DFT results

According to r²SCAN + a Boltzmann size-effect model, half-Heusler PtMgSb ((110) top surface, current along [1-10], single crystal with fully diffuse surfaces) (remark: not checked against measurements; its bulk resistivity comes from a calculation that missed its lab check) has a resistivity of a 5 nm wide square wire at 295 K of 36.1 μΩ-cm, a resistivity of a 10 nm wide square wire at 295 K of 23.4 μΩ-cm and a resistivity of a 20 nm wide square wire at 295 K of 17.0 μΩ-cm.